First-principles data

PET-OMat-S (machine-learned potential) run on Ga4AlSb5 in Imm2 (remark: without LO-TO splitting) finished: highest optical phonon frequency at Γ = 308 cm-1